Calculated properties

Crystal & Symmetry & System & Method & Remark & Result \\
\hline
GeC$_{2}$N$_{4}$ & Pn$\bar{3}$m, cubic & - & HSE06 & without LO-TO splitting & ω$_{max}$(Γ) 2477 cm⁻¹ \\
Sr$_{2}$SiF$_{8}$ & C2/m, monoclinic & - & DD-PBE0 & - & computed electronic band gap 12.54 eV \\
FePt3B2 & Fmm2 & - & HISS & - & volume 11.8 Å³ per atom \\
YScGe$_{2}$ & Amm2, orthorhombic & - & PBEsol & - & speed of sound (shear waves, polycrystal) 3.222 km s⁻¹; elastic Debye temperature θ$_{D}$ 389.2 K \\
WRu$_{2}$Zn & Fm$\bar{3}$m, cubic & at 10 GPa & HISS & - & lowest optical-branch frequency at the BZ center (negative for an imaginary mode) 162.0 cm⁻¹ \\
Cu$_{2}$GaAlSe$_{2}$S$_{2}$ & P1, triclinic & - & PBEsol & - & speed of sound (longitudinal, polycrystalline) 5.154 km s⁻¹; speed of sound (shear waves, polycrystal) 2.670 km s⁻¹; elastic Debye temperature θ$_{D}$ 329.5 K \\
InAl$_{4}$P$_{5}$ & R3m, rhombohedral & +0.5% biaxial strain in the (0001) plane & r²SCAN & - & volume 21.6 Å³ per atom \\
Pt$_{3}$Pd & I4/mmm, tetragonal & +1.5% biaxial strain in the (001) plane & PBEsol & - & lowest optical-branch frequency at the BZ center (negative for an imaginary mode) 117.1 cm⁻¹ \\